Calculated properties

crystal, symmetry, theory, bulk modulus [GPa]
ordered W0.5Mo0.5N, #25, DFT-PBEsol, 390
HfTi2N3, #139, DFT-PBEsol, 286
Si3Ge5, P-43m, GFN1-xTB (tight binding), 74
NaLi2Cu3Cl6, #157, PET-OMat-S+D3(BJ) (machine-learned potential), 39